compound  space group  theory  index of refraction along a at a wavelength of 589 nm  RI at 589 nm (along b)  c-axis refractive index at 589 nm
MgSn2O3  Pnma  r2SCAN shifted to the HSE06 gap  2.41  2.99  3.65